Computed values

a Ge dangling bond (backed by two Si and one Ge) near the interface of SiO2 on relaxed Si0.25Ge0.75(001), 0.9 Å into the Si0.25Ge0.75 from interface 1, total charge 0, reaction: Ge• + H2O → Ge-OH + H
functional: LC-ωPBE
remark: one path at one site in one model; the released atom ends up bonded, not free; not checked against measurements
energy change from the isolated neutral dangling bond and gaseous H2O to the initial state: -0.01 eV
apparent activation energy relative to the separated neutral dangling bond and gas-phase H2O: 1.28 eV

near-interface Si dangling-bond defect backed by one N and two C at nitrided SiO2 on 4H-SiC(11-20), 0.6 Å into the 4H-SiC from interface 1, total charge 0, reaction: Si• + H2O → Si-OH + H
functional: r²SCAN+rVV10
remark: one path at one site in one model; the bonds that change differ from those named; the reactants have a lower arrangement; not checked against measurements
energy change from the isolated neutral dangling bond and gaseous H2O to the initial state: -0.35 eV